r2SCAN+rVV10 run on ferroelectric o-phase (Pca21) Hf0.5Zr0.5O2 (001) layer between two grounded Mo (110) contacts, 8 cation planes thick, ordered alloy, bcc Mo strained to fit the film, abrupt single-domain model, polarization counted from cubic fluorite, with 1/2 O removed for each outermost cation at its top interface, polarized toward the top interface, planes counted from the interface that the polarization points away from (remark: not checked against measurements) finished: N(E_F) in cation plane 1 = 0.11 per eV per cation, N(E_F) in cation plane 2 = 0.0070 per eV per cation, N(E_F) in cation plane 3 = 0.00037 per eV per cation, N(E_F) in cation plane 4 = 4.3e-05 per eV per cation, N(E_F) in cation plane 5 = 0.00015 per eV per cation, N(E_F) in cation plane 6 = 0.0024 per eV per cation